DFT results

Na2PtTe (space group Cmcm) | hybrid DFT (HSE06) | computed energy band gap: 0.00 eV
trigonal Ca3Ge3S4Te2 (space group P-3m1, No. 164) | r2SCAN with independent particles and HSE06's gap | maximum theoretical power conversion efficiency (PCE) of a solar absorber layer 50 nm thick: 23.3 %
LiScF4 (space group I41/a) | DFT (r2SCAN) (remark: without LO-TO splitting) | highest optical phonon frequency at Γ: 528 cm⁻¹
orthorhombic GePtSe (space group Pca2_1, No. 29) | r2SCAN+rVV10 | calculated density: 10.45 g cm⁻³ | decomposition energy ΔEd (compound minus competing phases): -201 meV/atom | atomization energy per atom: 4.92 eV atom⁻¹ [experimental value: density 10.52 g/cm³ (orthorhombic, X-ray density)]